When a F substitutional on O neighboring a vacant La site in A-lanthanum sesquioxide (charge -3, spin 1/2, on the O site with 4 La at a mean 2.39 Å, about Cs symmetry, nucleus: La with 7 O at 2.31 to 2.72 Å, 3.96 Å from the atom with the most spin, mean of 2 alike) is calculated with PBEsol on HSE06 geometries (remark: hardly checked against measurements for such a metal; the orbital term is left out, and may be large; the isotropic part lacks core polarization), the isotropic hyperfine constant a_iso of ¹³⁹La is 17.6 MHz and the anisotropic HF constant b of ¹³⁹La (defined by A∥ = a + 2b) is 0.29 MHz.